Computed values

Calculations on hexagonal intermetallic Ti2TaCu6 in No. 191 (at 1.5 GPa) with r2SCAN yield a volume change of -0.901 %.
With r2SCAN, we obtain for Cu8Ge in I4/mmm (at 10 GPa) a volume change of -5.495 %.
With r2SCAN, we obtain for Pd2AuTl in P42/mmc (at 4 GPa) a volume change of -2.694 %.
With HSE06, we obtain for trigonal NaCuCdS2 (sodium copper cadmium sulfide) in No. 156 (at 1.5 GPa) a volume change of -3.048 %.
With r²SCAN+D3(BJ), we obtain for rhombohedral In3Se4 (indium selenide) in No. 166 (at 3 GPa) a volume change of -6.019 %.
With r2SCAN, we obtain for tetragonal In4BiS3 (indium bismuth sulfide) in No. 139 (at 1.5 GPa) a volume change of -2.409 %.
With r2SCAN, we obtain for hexagonal Nb4GaC2P in No. 187 (at 3 GPa) a volume change of -1.443 %.
Calculations on rhombohedral CS14 in No. 166 (at 6 GPa) with r²SCAN+D3(BJ) yield a volume change of -21.67 %.
Calculations on trigonal ordered ZrS0.2Se1.8 in No. 156 (at 3 GPa) with HSE06+D3 yield a volume change of -8.873 %.
With r2SCAN, we obtain for Hf3IrAu2Al3 in P-62m (at 8 GPa) a volume change of -4.322 %.
With r2SCAN, we obtain for rhombohedral Ni3Te4 (nickel telluride) in No. 166 (at 20 GPa) a volume change of -16.50 %.
With HSE06, we obtain for Al7Sb5As2 in R3m (at 1.5 GPa) a volume change of -2.335 %.